With HISS, we obtain for the (11-20) surface of V4InC2Sb (P-6m2) (6.1 Å film) a work function of 4.2 eV.

Calculations on In substituting for Tl in TlPdF3 (Pm-3m) (1 in 8) with HSE yield a substitution energy of 0.5 eV.

Calculations on the (100) surface of WTaAs3 (C2/m) (11.0 Å film) with PET-OMat-S (machine-learned potential) yield a surface energy of 0.5 J/m².

Calculations on AgBi2O6Pt (R3) with r²SCAN (remark: doubtful: the average over energy may be far from the value at the Fermi level itself, and can even change the other way) yield a density of states within about 0.4 eV of the Fermi level of 0.302 states/eV per atom.

Calculations on the (11-20) Al2O6PbZr surface (P-3m1) (3.4 Å thick film) with HSE yield an electron affinity of 2.0 eV.

With MACE-MPA-0 (machine-learned potential), we obtain for the point defect Ge_{Se}[0] (site 1 of 3) in Ge6SSe3Te2 (P1) (36-atom supercell, referenced to the pure elements) a formation energy of 1.1 eV.

With r²SCAN, we obtain for the point defect P_{Sb} in LaSSbZn (R-3m) (substituted fraction x = 1/8) a substitution energy of 0.0 eV.

With r2SCAN+D3(BJ)+SOC, we obtain for a neutral Pt vacancy in Y4PtAu3 (Pmm2) (32-atom cell, from the pure elements) (remark: doubtful: it includes the strain energy of another functional's geometry) a formation energy of 2.9 eV.

With HSE, we obtain for Pd26SiTa9 (I4/mmm) a density of states within about 0.4 eV of the Fermi level of 0.279 states/eV per atom.

Calculations on PdPtSi (Amm2) with r²SCAN yield a formation energy of -0.7 eV per atom.

With GGA-PBEsol, we obtain for the point defect V_{Se}[0] (site 6 of 6) in Cd7S2Se6Sn (Cm) (32-atom supercell, referenced to the pure elements) (remark: doubtful: it relaxed to a cell whose proportions differ from the given one's by over 8%) a formation energy of 2.2 eV.

With SevenNet-l3i5+D3(BJ) (machine-learned potential), we obtain for O6Pb2SnTi (P4/mmm) a volume of 13 Å³ per atom.

With GGA-PBEsol, we obtain for the point defect Ru_{Co} in Co3Si (P63/mmc) (substituted fraction x = 1/18) a density of states within about 0.4 eV of the Fermi level of 1.346 states/eV per atom.

Calculations on the point defect Li_{Ag} in AgSe4Zr2 (I41/amd) (substituted fraction x = 1/4) with GFN1-xTB (tight binding) yield a density of states within about 0.4 eV of the Fermi level of 1.896 states/eV per atom.

Calculations on the (11-20) surface of SrLaZn2Si2 (P-3m1) (8.4 Å film) with TASK yield an electron affinity of 2.7 eV.

Calculations on the point defect Se_{i}[0] in H3LiO6Se2 (P1) (72-atom supercell, referenced to the pure elements) with HSE yield a formation energy of 2.4 eV.